Calculated properties

Formula  Symmetry  Theory  Electronic permittivity by r2SCAN
cadmium chloride  R-3m, no. 166  DFT (r2SCAN)  3.30